Simulation summary

1. KLiO (Cmce): DFT-PBEsol calculated bandgap 2.60 eV